Computed values

With r2SCAN+rVV10, we obtain for C₁₀H₁₂As₂Cl₄O₂S₂ in P2₁/c an average net Bader charge per C atom of 0.17 e, an average net Bader charge per H atom of 0.07 e, an average net Bader charge per As atom of 1.21 e, an average net Bader charge per O atom of -1.16 e, an average net Bader charge per S atom of -0.32 e and an average net Bader charge per Cl atom of -0.49 e.

Calculations on YbYV₂O₈ in I4̄m2 with r2SCAN yield an average net Bader charge per Yb atom of 2.26 e, an average net Bader charge per Y atom of 2.31 e, an average net Bader charge per V atom of 2.27 e and an average net Bader charge per O atom of -1.14 e.

With r2SCAN, we obtain for Ca₃Pt₇Si₂ in R3̄m an average net Bader charge per Ca atom of 1.44 e, an average net Bader charge per Pt atom of -1.04 e and an average net Bader charge per Si atom of 1.47 e.

Calculations on C₁₇H₁₁N₂O₄Re in P1̄ with r2SCAN+rVV10 yield an average net Bader charge per N atom of -1.35 e, an average net Bader charge per H atom of 0.08 e, an average net Bader charge per Re atom of 1.63 e, an average net Bader charge per C atom of 0.30 e and an average net Bader charge per O atom of -1.22 e.

With r2SCAN, we obtain for Ag12Zn3In in P4/mmm an average net Bader charge per Ag atom of -0.12 e, an average net Bader charge per Zn atom of 0.33 e and an average net Bader charge per In atom of 0.44 e.

Calculations on In5Sn in C2/m with r2SCAN yield an average net Bader charge per In atom of 0.03 e and an average net Bader charge per Sn atom of -0.16 e.

With r2SCAN+rVV10, we obtain for Rb₃La₂NpSe₆ in C2/m an average net Bader charge per Rb atom of 0.79 e, an average net Bader charge per La atom of 1.85 e, an average net Bader charge per Np atom of 1.82 e and an average net Bader charge per Se atom of -1.31 e.

Calculations on YScPd₂Al₄ in Amm2 with r2SCAN yield an average net Bader charge per Y atom of 1.63 e, an average net Bader charge per Sc atom of 1.55 e, an average net Bader charge per Pd atom of -3.19 e and an average net Bader charge per Al atom of 0.80 e.

Calculations on Y₂RuSi₂ in P4/mbm with r2SCAN yield an average net Bader charge per Y atom of 1.58 e, an average net Bader charge per Ru atom of -1.01 e and an average net Bader charge per Si atom of -1.08 e.

With r2SCAN+rVV10, we obtain for CaLaAuTe₃ in Cmcm an average net Bader charge per Ca atom of 1.50 e, an average net Bader charge per La atom of 1.72 e, an average net Bader charge per Au atom of -0.48 e and an average net Bader charge per Te atom of -0.91 e.

Calculations on Mg₆RhAu₃ in P2₁/m with r2SCAN yield an average net Bader charge per Mg atom of 1.55 e, an average net Bader charge per Rh atom of -2.94 e and an average net Bader charge per Au atom of -2.12 e.

Calculations on BaSn4 in I4/mmm with r2SCAN yield an average net Bader charge per Ba atom of 1.31 e and an average net Bader charge per Sn atom of -0.33 e.

Calculations on Nb₂FeP in P2₁/m with r2SCAN yield an average net Bader charge per Nb atom of 1.08 e, an average net Bader charge per Fe atom of -0.70 e and an average net Bader charge per P atom of -1.46 e.

With r2SCAN, we obtain for SmSnF7 in P21/c an average net Bader charge per Sm atom of 2.45 e, an average net Bader charge per Sn atom of 2.88 e and an average net Bader charge per F atom of -0.76 e.

With r2SCAN, we obtain for NbRuPtCu in Pmmm an average net Bader charge per Nb atom of 1.45 e, an average net Bader charge per Ru atom of -0.46 e, an average net Bader charge per Pt atom of -1.04 e and an average net Bader charge per Cu atom of 0.05 e.

With r2SCAN+U, we obtain for SrV(AsO₄)₂ in C2/m an average net Bader charge per Sr atom of 1.72 e, an average net Bader charge per V atom of 2.30 e, an average net Bader charge per As atom of 2.84 e and an average net Bader charge per O atom of -1.21 e.

With r2SCAN+rVV10, we obtain for C₁₀H₁₂N₂O₃S in P1̄ an average net Bader charge per C atom of 0.21 e, an average net Bader charge per H atom of 0.09 e, an average net Bader charge per O atom of -1.33 e, an average net Bader charge per N atom of -1.43 e and an average net Bader charge per S atom of 3.68 e.

Calculations on Er4OsBr4 in C2/c with r2SCAN+rVV10 yield an average net Bader charge per Er atom of 1.55 e, an average net Bader charge per Os atom of -3.02 e and an average net Bader charge per Br atom of -0.79 e.

With r2SCAN+rVV10, we obtain for defect chalcopyrite HgGa2Se4 in I-4 an average net Bader charge per Hg atom of 0.42 e, an average net Bader charge per Ga atom of 1.07 e and an average net Bader charge per Se atom of -0.64 e.

Calculations on MgFe4(PO4)4 in P-1 with r2SCAN+U yield an average net Bader charge per Mg atom of 1.79 e, an average net Bader charge per Fe atom of 1.73 e, an average net Bader charge per P atom of 3.89 e and an average net Bader charge per O atom of -1.52 e.

Calculations on V₂Se₃ in P1̄ with r2SCAN yield an average net Bader charge per V atom of 1.36 e and an average net Bader charge per Se atom of -0.91 e.

With r2SCAN, we obtain for CuAuSe4 in P2/c an average net Bader charge per Cu atom of 0.45 e, an average net Bader charge per Au atom of 0.15 e and an average net Bader charge per Se atom of -0.15 e.

Calculations on NaCl-type thorium monophosphide with r2SCAN yield an average net Bader charge per Th atom of 1.90 e and an average net Bader charge per P atom of -1.90 e.

Calculations on FrScPo2 in P63/mmc with r2SCAN+rVV10 yield an average net Bader charge per Fr atom of 0.72 e, an average net Bader charge per Sc atom of 1.65 e and an average net Bader charge per Po atom of -1.19 e.